## Li2RaSiS4 (I-42m)
r2SCAN+D4 results
formation energy: -1.62 eV/atom

## HfNiCuAl (F-43m)
DFT (PBEsol) results
formation energy: -0.51 eV/atom

## ScIn3AlN5 (R3m), +1% uniaxial strain along [1-100]
SevenNet-l3i5 (machine-learned potential) results
energy relative to the unstrained cell: 0.674 meV/atom
uniaxial stress, positive in tension: 1.479 GPa

## HgZn2CdTe4 (Pm)
r2SCAN meta-GGA results
hole mass (harmonic mean over directions): 0.183 m_e
highest zone-centre vibration of the computed cell: 176.3 cm⁻¹
energy of mixing from HgZn3Te4 and HgCd3Te4 in the Pmm2 structure: 3.995 meV/atom